{"formula": "MoSeTe", "sg": "P-6m2", "case": "+2.25% (0001) biaxial strain, out-of-plane dimension fixed", "xc": "rev-vdW-DF2", "E(ε) − E(0) [meV per atom]": 12.31, "mean in-plane stress σ_∥ (positive = tensile) [GPa]": 3.763}
{"formula": "ordered Ba₀.₅Ca₀.₅F₂", "sg": "R-3m", "case": "+1.5% (11-20) biaxial strain, out-of-plane dimension fixed", "xc": "PBE", "E(ε) − E(0) [meV per atom]": 3.284, "mean in-plane stress σ_∥ (positive = tensile) [GPa]": 1.931}